{"formula": "Rb3Pu2HfTe6", "sg": "C2/m", "xc": "r2SCAN+rVV10", "magnetization M [μB per atom]": 0.92}
{"formula": "monoclinic CuPd₂Sr₄", "sg": "#8", "xc": "DFT (r2SCAN)", "formation enthalpy [eV per atom]": -0.36}
{"formula": "tetragonal SnSrSe₂", "sg": "#123", "xc": "r2SCAN+rVV10", "mean Bader basin volume V_Bader of Sr [Å^3]": 18.9, "mean Bader basin volume V_Bader of Sn [Å^3]": 25.1, "mean Bader basin volume V_Bader of Se [Å^3]": 35.4}
{"formula": "triclinic C₁₆H₁₂O₅S", "sg": "#2", "xc": "r2SCAN + SOC", "spin splitting of the valence band [meV]": 0.00, "k-linear spin-splitting coefficient of the valence band [eV Å]": 0.00, "spin-orbit-induced spin splitting in the conduction band [meV]": 0.00, "coefficient α of the linear-in-k spin splitting in the conduction band [eV Å]": 0.00}